compound & symmetry & case & method & surface energy σ [J m-2] & experimental value \\
\hline
tetragonal ruthenium aluminum germanide (Ru5Al4Ge) & P4/mmm & (101) surface, a half-occupied layer of RuGe termination above RuAl & r²SCAN & 2.66 & - \\
rhombohedral Ni-Cu compound Ni3Cu & R-3m & (10-14) surface, Ni3Cu termination above Ni3Cu & r²SCAN & 1.98 & - \\
cubic calcium indium oxide (CaIn5O8) & F-43m & (100) surface, a half-occupied layer of In termination above 2 O & r²SCAN & 0.72 & - \\
orthorhombic ruthenium silicide (RuSi) & Immm & (001) surface, Ru termination above 2 Si & r²SCAN & 2.75 & - \\
trigonal platinum boride (PtB) & P-3m1 & (01-11) surface, B termination above Pt & r²SCAN & 1.58 & - \\
rhombohedral Ti2CN & R-3m & (10-11) surface, a half-occupied layer of N termination above Ti & r²SCAN & 2.75 & - \\
orthorhombic lanthanum chromium selenide (LaCrSe3) & Pnma & (001) surface, Se termination above La & r²SCAN & 0.70 & - \\
CaFe2O4-type MgAl2O4 & - & (100) surface, O termination above Al & r²SCAN & 1.50 & MgAl2O4 (spinel, Fd-3m): mean surface energy = 1.8 J/m² (surface enthalpy, average over faces, derived indirectly, oxide melt solution calorimetry) \\
aeschynite-type CaTa2O6 & - & (201) surface, 2 O termination above 2 O and Ca & r²SCAN & 1.00 & - \\
tetragonal Y-Co-In compound YCoIn5 & P4/mmm & (112) surface, 2 In termination above YCoIn & r²SCAN & 0.88 & - \\
rhombohedral LaAgTeS & R-3m & (10-17) surface, Ag termination above La & r2SCAN+rVV10 & 0.58 & - \\
Ba4Fe3Se10 & P21/c & (011) surface, ending in Se over Ba and Se & r2SCAN+rVV10 & 0.63 & - \\
orthorhombic Nd-Pt-Ga compound NdPtGa & Pnma & (001) surface, Nd termination above Pt & r²SCAN & 1.47 & - \\
monoclinic lead zirconium oxide (PbZr3O7) & P21/m & (001) surface, O termination above O and Zr & r²SCAN & 0.98 & - \\
monoclinic Y2Mn2B2C & C2/m & (20-1) surface, B termination above Mn & r²SCAN & 1.98 & - \\
orthorhombic cesium tungsten oxide (Cs2WO4) & Pnma & (001) surface, Cs termination above 2 O & r²SCAN & 0.20 & - \\
orthorhombic potassium vanadium oxide (KV4O10) & Cmcm & (011) surface, V termination above 2 O, O, 3 O, 2 V, KO, O, V, O, O, O, O, V, O, KO, 2 V, 3 O, O, 2 O, V, V, 2 O, O and 3 O & r²SCAN & 0.42 & - \\
tetragonal strontium magnesium vanadium oxide (SrMg2V2O8) & I41cd & (110) surface, a half-occupied layer of O termination above O (out of MgV2O4), MgV2O3 (out of MgV2O4), a half-occupied layer of O and O & r²SCAN & 1.28 & - \\
Sc7Pd2Se2 & Imm2 & (010) surface, ending in half a plane of ScSe2 over Sc & r²SCAN & 1.03 & - \\
rhombohedral Sm-Au-Al compound SmAu3Al7 & R-3c & (0001) surface, a half-occupied layer of Sm termination above 3 Al & r²SCAN & 1.65 & - \\
K2(OH)Br & P21/m & (001) surface, ending in K over Br & r²SCAN & 0.26 & - \\
triclinic Sn5O2(PO4)2 & P-1 & (110) surface, O termination above Sn & r²SCAN & 0.23 & - \\
orthorhombic barium zinc selenide (Ba2ZnSe3) & Pnma & (100) surface, a half-occupied layer of Ba termination above Se & r2SCAN+rVV10 & 0.76 & - \\
hexagonal Nb-Mn-Ni compound Nb2Mn3Ni & P63/mmc & (10-10) surface, Mn termination above 2 Nb & r²SCAN & 2.16 & - \\